Computed values

| formula | functional | remark | distance to the nearest Cl atom (at its lowest site) [Å] | height above the clean surface's outermost atom (at its lowest site) [Å] | magnitude of its Hirshfeld spin moment (at its lowest site) [μB] |
|---|---|---|---|---|---|
| single Ga atom adsorbed on Si(111) with a monolayer of Cl (one atop each top-layer Si atom) | r2SCAN+rVV10 | may depend on the cell and k-mesh | 2.68 | 1.44 | 0.00 |